Simulation summary

With r²SCAN+SOC, we obtain for the (10-10) surface of Bi2AsTe (R-3m) (7.8 Å film) (remark: doubtful) a density of states within about 0.2 eV of the Fermi level of 0.527 states/eV per atom.